{"formula": "near-surface outward diffusion of atomic O in the Al-terminated Al3Ta(110) slab", "case": "3 O adatoms per cell (4.3 per nm²), the least tightly bound one going from its lowest-energy absorbed state 2.15–5 Å deep to the lowest-energy one up to 2.15 Å deep, the rest staying on the surface", "xc": "rev-vdW-DF2", "remark": "not checked against measurements; not the effective barrier, as the route passes a lower minimum that would trap the atom", "transition-state energy relative to the initial state, excluding zero-point energy [eV]": 0.38}
{"formula": "near-interface H_i at the GaN(0001)/pseudomorphic Al0.5Ga0.5N interface", "case": "defect 2.7 Å deep in GaN from interface 1, gallium face (0001) in contact with Al0.5Ga0.5N, attached to 1 N when its charge is +1 and 3 Ga when it is -1", "xc": "HSE06 hybrid DFT", "remark": "one site in one model; a metastable level; its depth differs with its charge; this method missed its lab check; includes rebonding", "ε_vert(0→-1) − E_VBM(GaN) [eV]": 3.10, "relaxation energy after the vertical transition from charge 0 to -1 [eV]": 1.11, "ε_vert(-1→0) − E_VBM(GaN) [eV]": 1.07, "relaxation energy after the vertical transition from charge -1 to 0 [eV]": 0.92, "offset ΔQ of the potential energy minima in the configuration coordinate diagram, 0/-1 [amu^½ Å]": 3.4}